Computed values

[rev-vdW-DF2] hexagonal VSeTe (P-6m2), -3.6% biaxial strain in the (0001) plane, other dimensions held: average nearest-neighbor distance = 2.576 Å, distance from selenium to the closest atom in its first coordination shell = 2.484 Å, longest Se–neighbour distance in the first coordination sphere = 2.484 Å
[PBEsol] tetragonal Mg2Cd3O5 (I-4m2), on the lattice of Mg2Zn3O5: average nearest-neighbor distance = 1.959 Å, ⟨dNN⟩ (Cd site, 4-fold coordination) = 2.069 Å
[PBEsol] CoRu (P4/nmm), on the lattice of CoFe: average nearest-neighbor distance = 2.418 Å, ⟨dNN⟩ (Ru site, 12-fold coordination) = 2.524 Å
[PBE] CuPt-ordered Ga2PAs (R3m), +2.4% uniaxial strain along [0001], other dimensions held: average nearest-neighbor distance = 2.436 Å, distance from gallium to the closest atom in its first coordination shell = 2.423 Å, longest Ga–neighbour distance in the first coordination sphere = 2.528 Å
[PBEsol] rhombohedral Al3GaO6 (R3), +2% biaxial strain in the (0001) plane, other dimensions held: average nearest-neighbor distance = 1.902 Å, distance from oxygen to the closest atom in its first coordination shell = 1.894 Å, longest O–neighbour distance in the first coordination sphere = 2.121 Å
[PBEsol] TiTaC2 (P4/mmm), on the lattice of VTaC2: average nearest-neighbor distance = 2.149 Å, ⟨dNN⟩ (Ti site, 6-fold coordination) = 2.154 Å
[PBE] GeInSbTe4, freestanding sheet, on the lattice of GeBiSbTe4: average nearest-neighbor distance = 2.959 Å, z_max − z_min of the atomic positions = 10.82 Å, ⟨dNN⟩ (In site, 6-fold coordination) = 3.041 Å
[PBE] HfVSi4 (Amm2), +2.25% shear strain between [100] and [010]: average nearest-neighbor distance = 2.507 Å, distance from silicon to the closest atom in its first coordination shell = 2.405 Å, longest Si–neighbour distance in the first coordination sphere = 2.986 Å
[r2SCAN] KZnCO3F (P-6m2), on the lattice of KCdCO3F: average nearest-neighbor distance = 1.763 Å, ⟨dNN⟩ (Zn site, 2-fold coordination) = 2.218 Å
[PBEsol] monoclinic Al7PAs5Sb (Cm), on the lattice of Ga7PAs5Sb: average nearest-neighbor distance = 2.445 Å, ⟨dNN⟩ (Al site, 4-fold coordination) = 2.468 Å
[PBEsol] Cu2InAlO4 (C2/m), +1% biaxial strain in the (001) plane, other dimensions held: average nearest-neighbor distance = 1.898 Å, distance from indium to the closest atom in its first coordination shell = 2.159 Å, longest In–neighbour distance in the first coordination sphere = 2.188 Å
[PBE] Sn2CSiO8 (C2), +3% biaxial strain in the (100) plane, other dimensions held: average nearest-neighbor distance = 1.599 Å, distance from tin to the closest atom in its first coordination shell = 1.964 Å, longest Sn–neighbour distance in the first coordination sphere = 2.019 Å
[PBEsol] orthorhombic In4P3As (Amm2), +2% uniaxial strain along [001], other dimensions held: average nearest-neighbor distance = 2.573 Å, distance from arsenic to the closest atom in its first coordination shell = 2.620 Å, longest As–neighbour distance in the first coordination sphere = 2.629 Å
[PBE] Ba2CdB6O12 (R-3), +4.5% shear strain between [1-100] and [0001]: average nearest-neighbor distance = 1.541 Å, distance from barium to the closest atom in its first coordination shell = 2.781 Å, longest Ba–neighbour distance in the first coordination sphere = 3.018 Å
[PBEsol] tetragonal MnCoPd3Ni3 (P-4m2), +1% biaxial strain in the (001) plane, other dimensions held: average nearest-neighbor distance = 2.596 Å, distance from nickel to the closest atom in its first coordination shell = 2.584 Å, longest Ni–neighbour distance in the first coordination sphere = 2.631 Å
[PBEsol] hexagonal BaY2Zr (P-6m2), +1% uniaxial strain along [1-100], other dimensions held: average nearest-neighbor distance = 3.326 Å, distance from barium to the closest atom in its first coordination shell = 3.530 Å, longest Ba–neighbour distance in the first coordination sphere = 3.941 Å